Formula; Symmetry; Case; Theory; Remark; Result
gas-phase protolysis Ni(CH2CHCH2)Cp + CH3C(O)OH → Ni(CH2CHCH2)(CH3C(O)O) + CpH; -; -; CCSD(T)//ωB97X-D3(BJ); "the same calculation in ωB97M-V missed its lab check on transition metals' reaction enthalpies; a large T1 diagnostic"; H(products) − H(reactants) at 298 K 44.8 kJ mol⁻¹
HZO (HfZrO4); Pc; gallium on the hafnium site next to tantalum on the hafnium site (GaHf–TaHf), polar orthorhombic phase, Hf and Zr in alternate (001) planes, charge -1, spin 1/2, about C1 symmetry, nucleus: Zr with 7 O at 2.03 to 2.29 Å, 3.44 Å from the atom with the most spin; DD-PBE0 on HSE06 geometries; not checked against measurements; ⁹¹Zr quadrupole coupling constant CQ -24.0 MHz
rutile GeO2; P42/mnm; Al on Ge's site next to Ga on Ge's site, charge 0, spin 1, about Cs symmetry, nucleus: O with 2 Ge at 1.97 to 2.01 Å and 1 Ga at 2.06 Å, 3.0 Å from the atom with the most spin; HSE06 hybrid DFT; -; "¹⁷O A-tensor eigenvalue of smallest magnitude 35.1 MHz; ¹⁷O principal hyperfine coupling constant (middle by magnitude) 36.0 MHz; largest-magnitude principal value of the ¹⁷O hyperfine tensor -153 MHz; core-polarization contribution to the ¹⁷O isotropic hyperfine coupling constant 53.9 MHz"
monoclinic zirconia; -; hafnium on the zirconium site next to nitrogen on the oxygen site (HfZr–NO), charge +2, spin 1/2, on the O site with 3 Zr at a mean 2.09 Å, about C1 symmetry, nucleus: N with 1 O at 1.38 Å, 1 Zr at 2.16 Å and 1 Hf at 2.24 Å, part of the defect and with the most spin; HSE06 hybrid DFT; -; "a_iso(¹⁴N) 32.8 MHz; axial part b of the ¹⁴N hyperfine interaction (A∥ = a_iso + 2b) 39.8 MHz; ¹⁴N nuclear quadrupole coupling constant -6.81 MHz; asymmetry of the EFG tensor 0.52; Voronoi spin population of the atom 0.775 electrons; PAW-sphere s spin population of the atom 0.021 electrons"